{"compound": "intermetallic FeCo5Rh2", "space_group": "Amm2, no. 38", "method": "DFT-r2SCAN", "largest site-resolved magnetic moment [μB]": 3.08, "volume magnetization μ_0M [T]": 1.71, "magnitude of the spin polarisation of the Fermi-level density of states [%]": 68, "energy by which FM order is favored over the best competing order [meV per magnetic atom]": 37}
{"compound": "intermetallic Fe2Co3Al", "space_group": "P-3m1, no. 164", "method": "DFT-r2SCAN", "largest site-resolved magnetic moment [μB]": 3.00, "volume magnetization μ_0M [T]": 1.71, "magnitude of the spin polarisation of the Fermi-level density of states [%]": 100, "energy by which FM order is favored over the best competing order [meV per magnetic atom]": 142}
{"compound": "Tl3Mo4O12", "space_group": "R-3", "method": "r2SCAN+U", "largest site-resolved magnetic moment [μB]": 1.71, "volume magnetization μ_0M [T]": 0.00, "energy by which FM order is favored over the best competing order [meV per magnetic atom]": -1}
{"compound": "HfNbO4 (hafnium niobium oxide)", "space_group": "P-1, no. 2", "method": "SCAN", "largest site-resolved magnetic moment [μB]": 0.43, "volume magnetization μ_0M [T]": 0.00, "energy by which FM order is favored over the best competing order [meV per magnetic atom]": -12}
{"compound": "CoK2Si3O9", "space_group": "P63/m, no. 176", "method": "r2SCAN+U", "largest site-resolved magnetic moment [μB]": 1.03, "volume magnetization μ_0M [T]": 0.00, "energy by which FM order is favored over the best competing order [meV per magnetic atom]": -8}
{"compound": "Sc2As", "space_group": "I4/mmm", "method": "DFT-r2SCAN", "largest site-resolved magnetic moment [μB]": 0.44, "volume magnetization μ_0M [T]": 0.20, "magnitude of the spin polarisation of the Fermi-level density of states [%]": 0.00, "energy by which FM order is favored over the best competing order [meV per magnetic atom]": 11.4}
{"compound": "Y10HfN12 (yttrium hafnium nitride)", "space_group": "I4/mmm, no. 139", "method": "DFT-r2SCAN", "remark": "the magnetic order is undecided", "largest site-resolved magnetic moment [μB]": 0.08, "volume magnetization μ_0M [T]": 0.01, "magnitude of the spin polarisation of the Fermi-level density of states [%]": 16}
{"compound": "LiSr2IrO6 (lithium strontium iridium oxide)", "space_group": "P1, no. 1", "method": "DFT-r2SCAN", "remark": "the magnetic order is undecided", "largest site-resolved magnetic moment [μB]": 0.74, "volume magnetization μ_0M [T]": 0.16, "energy by which FM order is favored over the best competing order [meV per magnetic atom]": 1}
{"compound": "YRu3O9 (yttrium ruthenium oxide)", "space_group": "Cmc21, no. 36", "method": "r2SCAN+rVV10", "largest site-resolved magnetic moment [μB]": 1.40, "volume magnetization μ_0M [T]": 0.00, "energy by which FM order is favored over the best competing order [meV per magnetic atom]": -156}
{"compound": "CuMnS2 (copper manganese sulfide)", "space_group": "Cm, no. 8", "method": "DFT-r2SCAN", "largest site-resolved magnetic moment [μB]": 3.66, "volume magnetization μ_0M [T]": 0.00, "magnitude of the spin polarisation of the Fermi-level density of states [%]": 0.00, "energy by which FM order is favored over the best competing order [meV per magnetic atom]": -25}
{"compound": "SnTi7B12Sb", "space_group": "P3m1, no. 156", "method": "DFT-r2SCAN", "largest site-resolved magnetic moment [μB]": 0.09, "volume magnetization μ_0M [T]": 0.02, "magnitude of the spin polarisation of the Fermi-level density of states [%]": 13, "energy by which FM order is favored over the best competing order [meV per magnetic atom]": 4}
{"compound": "intermetallic Ti7Al13", "space_group": "Pmmm, no. 47", "method": "DFT-r2SCAN", "largest site-resolved magnetic moment [μB]": 0.50, "volume magnetization μ_0M [T]": 0.01, "magnitude of the spin polarisation of the Fermi-level density of states [%]": 5, "energy by which FM order is favored over the best competing order [meV per magnetic atom]": 19}